DFT results

## scandium monosilicide/InAlAs$_2$ (110)
r2SCAN meta-GGA results
interface energy E$_{int}$: 0.303 J/m2

## trigonal SrMg$_2$N$_2$ (0001) on a monoclinic Ba$_2$Bi$_2$O$_5$ (100) substrate
r2SCAN+rVV10 with HSE06 band edges results
valence band offset of SrMg$_2$N$_2$ with respect to Ba$_2$Bi$_2$O$_5$: 1.35 eV
conduction band offset of SrMg$_2$N$_2$ with respect to Ba$_2$Bi$_2$O$_5$: 1.56 eV

## cubic rubidium oxide (111) deposited on rhombohedral rhodium trifluoride (01$\bar{1}$2), coincidence cell 2
r2SCAN+rVV10 results
work of separation W$_{sep}$: 1.36 J/m2
shortest nearest-neighbour distance across the interface: 2.64 Å
interface dipole potential step ΔV: -5.97 eV

## orthorhombic barium titanate (100) with an orthorhombic nickel monoboride (010) overlayer
r2SCAN+rVV10 with HSE06 band edges results
remark: this method failed a lab check: a barrier's change between two metals on one substrate
n-type barrier height: 0.412 eV
p-type barrier height: 3.10 eV

## trigonal SrMg$_2$As$_2$ (0001) on a cubic gallium arsenide (111)A substrate, coincidence cell 3
r2SCAN+rVV10 with HSE06 band edges results
valence band offset of SrMg$_2$As$_2$ with respect to GaAs: -0.787 eV
conduction band offset of SrMg$_2$As$_2$ with respect to GaAs: -0.234 eV

## orthorhombic distrontium silicide (001) on a cubic potassium hydride (100) substrate
r2SCAN+rVV10 with HSE06 band edges results
valence band offset of Sr$_2$Si with respect to KH: 3.57 eV
conduction band offset of Sr$_2$Si with respect to KH: -0.147 eV

## trigonal CaMg$_2$As$_2$ (0001) deposited on trigonal zirconium diselenide (0001)
r2SCAN+rVV10 results
work of separation W$_{sep}$: 0.503 J/m2
shortest nearest-neighbour distance across the interface: 2.80 Å
interface dipole potential step ΔV: -1.26 eV

## GaAs/In0.1875Al0.0625Ga0.75As0.25P0.75 on GaAs(001)
HSE06 + spin-orbit coupling results
conduction band offset of In$_{0.1875}$Al$_{0.0625}$Ga$_{0.75}$As$_{0.25}$P$_{0.75}$ with respect to GaAs: 0.281 eV
valence band offset of GaAs with respect to In$_{0.1875}$Al$_{0.0625}$Ga$_{0.75}$As$_{0.25}$P$_{0.75}$: 0.295 eV
calculated bandgap of GaAs: 1.30 eV
calculated bandgap of In$_{0.1875}$Al$_{0.0625}$Ga$_{0.75}$As$_{0.25}$P$_{0.75}$: 1.88 eV

## cubic potassium tantalate (110) deposited on cubic silicon (110)
r2SCAN+rVV10 results
work of separation W$_{sep}$: 1.67 J/m2
shortest nearest-neighbour distance across the interface: 1.72 Å
interface dipole potential step ΔV: -2.78 eV

## cubic potassium iodide (110) with an orthorhombic AuSn$_4$ (110) overlayer
r2SCAN+rVV10 with HSE06 band edges results
remark: this method failed a lab check: a barrier's change between two metals on one substrate
n-type barrier height: 2.51 eV
p-type barrier height: 2.20 eV

## tetragonal lanthanum oxyfluoride (101) on a cubic indium phosphide (111)A substrate, coincidence cell 3
r2SCAN+rVV10 with HSE06 band edges results
valence band offset of LaOF with respect to InP: -2.71 eV
conduction band offset of LaOF with respect to InP: 2.30 eV

## rhombohedral NaScO$_2$ (0001) deposited on orthorhombic yttrium orthoferrite (110)
r2SCAN+rVV10 results
work of separation W$_{sep}$: 1.47 J/m2
shortest nearest-neighbour distance across the interface: 2.22 Å
interface dipole potential step ΔV: -4.97 eV

## fluorite-structured lead fluoride (110) with a silver (001) overlayer
r2SCAN+rVV10 with HSE06 band edges results
n-type barrier height: 2.28 eV

## cubic NdMg$_2$ (110) deposited on silicon carbide (110) [F$\bar{4}$3m]
r2SCAN+rVV10 results
remark: this method failed a lab check: work of separation
work of separation W$_{sep}$: 2.95 J/m2

## tetragonal indium sulfide (001) deposited on cubic aluminum arsenide (100)
r2SCAN+rVV10 results
work of separation W$_{sep}$: 1.75 J/m2
shortest nearest-neighbour distance across the interface: 2.25 Å
interface dipole potential step ΔV: 0.793 eV

## hexagonal Zr$_2$InN (0001) deposited on cubic indium phosphide (110)
r2SCAN+rVV10 results
remark: this method failed a lab check: work of separation
work of separation W$_{sep}$: 2.98 J/m2

## cubic aluminum (100) deposited on tetragonal molybdenum disilicide (001)
r2SCAN+rVV10 results
work of separation W$_{sep}$: 2.46 J/m2
shortest nearest-neighbour distance across the interface: 2.43 Å
work function of Al minus that of MoSi$_2$: -0.279 eV

## bismuth/indium arsenide (001)
r2SCAN with HSE06 band edges results
remark: this method failed a lab check: a barrier's change between two contacts on one III–V crystal; this method failed a lab check: a barrier's change between two nitrides or other such compounds on Si or Ge
n-type barrier height: -0.193 eV
p-type barrier height: 0.442 eV

## cubic Ca$_3$BiN (100) deposited on cubic calcium telluride (100)
r2SCAN+rVV10 results
work of separation W$_{sep}$: 0.782 J/m2
shortest nearest-neighbour distance across the interface: 2.27 Å
interface dipole potential step ΔV: -0.932 eV

## cubic iron rhodium (100) deposited on cubic sodium bromide (100)
r2SCAN+rVV10 results
remark: this method failed a lab check: work of separation
work of separation W$_{sep}$: 0.725 J/m2

## anti-rutile-structured dititanium nitride (101) with a lanthanum (111) overlayer
r2SCAN+rVV10 results
work of separation W$_{sep}$: 2.49 J/m2
adhesion work (no more than twice the surface energy of the metal): 1.70 J/m2
angle of contact: 0 degrees
interfacial distance: 2.10 Å

## orthorhombic potassium cuprate(III) (110) deposited on cubic indium phosphide (110)
r2SCAN+rVV10 results
work of separation W$_{sep}$: 0.558 J/m2
shortest nearest-neighbour distance across the interface: 2.25 Å
interface dipole potential step ΔV: -2.57 eV

## monoclinic zirconium triselenide (001) on an orthorhombic calcium metaniobate (010) substrate
r2SCAN+rVV10 with HSE06 band edges results
valence band offset of ZrSe$_3$ with respect to CaNb$_2$O$_6$: 2.67 eV
conduction band offset of ZrSe$_3$ with respect to CaNb$_2$O$_6$: -1.67 eV

## tetragonal CaZnF$_4$ (001) on a cubic zirconia (110) substrate
r2SCAN+rVV10 with HSE06 band edges results
valence band offset of CaZnF$_4$ with respect to ZrO$_2$: -3.15 eV
conduction band offset of CaZnF$_4$ with respect to ZrO$_2$: -0.324 eV

## cubic TiRu (100) deposited on cubic potassium chloride (100)
r2SCAN+rVV10 results
shortest nearest-neighbour distance across the interface: 2.87 Å
interface dipole potential step ΔV: 2.10 eV

## hexagonal pentatitanium trisilicide (10$\bar{1}$0) deposited on orthorhombic barium zinc fluoride (010)
r2SCAN+rVV10 results
shortest nearest-neighbour distance across the interface: 2.02 Å
interface dipole potential step ΔV: 1.68 eV

## rhombohedral lithium cobalt oxide (10$\bar{1}$4) deposited on cubic copper tantalum selenide (100)
r2SCAN+rVV10 results
shortest nearest-neighbour distance across the interface: 1.85 Å

## quaternary Heusler MnCoNiSn
r2SCAN meta-GGA results
calculated energy band gap: 0.00 eV

## W3Bi on amorphous Al2O3
r2SCAN meta-GGA results
remark: a learned potential made the glass
work function Φ of the detached electrode: 4.07 eV
rigid work of separation: 0.235 J/m2

## orthorhombic disilicon dinitride oxide (110) deposited on cubic hafnium oxide (110)
r2SCAN+rVV10 results
work of separation W$_{sep}$: 2.40 J/m2
shortest nearest-neighbour distance across the interface: 1.65 Å
interface dipole potential step ΔV: 2.48 eV

## cubic nickel disilicide (110) deposited on tungsten (110) [Im$\bar{3}$m], coincidence cell 3
r2SCAN+rVV10 results
work of separation W$_{sep}$: 4.17 J/m2
shortest nearest-neighbour distance across the interface: 2.48 Å
work function of NiSi$_2$ minus that of W: -0.385 eV

## orthorhombic Sr$_2$Sn (100) with a hexagonal rhenium (10$\bar{1}$1) overlayer
r2SCAN+rVV10 with HSE06 band edges results
remark: this method failed a lab check: a barrier's change between two metals on one substrate
n-type barrier height: -0.132 eV
p-type barrier height: 0.659 eV